Simulation summary

- La2N2Se in C2/c: r2SCAN + spin-orbit coupling r2SCAN Eg w/ SOC 0.86 eV
- rock salt CsF: GW (G0W0 from r2SCAN) calculated bandgap 9.1 eV; vs observed: band gap 9.8 eV (rock salt, mostly low-temperature values)
- hexagonal CuRhO₂ in P6₃/mmc: r2SCAN shifted to the HSE06 gap ordinary refractive index at 589 nm 3.02, c-axis refractive index at 589 nm 2.88
- orthorhombic SrMg₂Ni in Cmcm: r²SCAN G 18.4 GPa, Young's modulus E 47.2 GPa, transverse contraction ratio 0.28, crystallographic density Dx 3.34 g/cm3, bulk modulus B 34.9 GPa, universal anisotropy index (5G_V/GR + KV/KR − 6) 0.53